zinc hexafluorozirconate (ZnZrF$_6$) [R-3] by r²SCAN → electric field gradient (EFG) V$_{zz}$ at zinc nuclei -0.26 ×10²¹ V/m², EFG asymmetry parameter η at the Zn site 0.00, magnitude of C$_Q$(Zn) 0.771 MHz, highest Zn NQR frequency 0.231 MHz, electric field gradient (EFG) V$_{zz}$ at zirconium nuclei -0.59 ×10²¹ V/m², EFG asymmetry parameter η at the Zr site 0.00
Ga$_6$Ir$_7$Zr$_4$ [Im-3m] by r²SCAN → electric field gradient (EFG) V$_{zz}$ at zirconium nuclei 15.4 ×10²¹ V/m², EFG asymmetry parameter η at the Zr site 0.00, magnitude of C$_Q$(Zr) 65.5 MHz, highest Zr NQR frequency 19.7 MHz, electric field gradient (EFG) V$_{zz}$ at gallium nuclei -2.71 ×10²¹ V/m², EFG asymmetry parameter η at the Ga site 0.00
CuTlPS$_3$ [P2$_1$/c] by r²SCAN → electric field gradient (EFG) V$_{zz}$ at phosphorus nuclei -0.45 ×10²¹ V/m², EFG asymmetry parameter η at the P site 0.70
RhPbKCl$_6$ [P-31c] by r²SCAN+rVV10 → electric field gradient (EFG) V$_{zz}$ at potassium nuclei 0.09 ×10²¹ V/m², EFG asymmetry parameter η at the K site 0.00, magnitude of C$_Q$(K) 0.131 MHz, highest K NQR frequency 0.065 MHz, electric field gradient (EFG) V$_{zz}$ at lead nuclei 15.1 ×10²¹ V/m², EFG asymmetry parameter η at the Pb site 0.00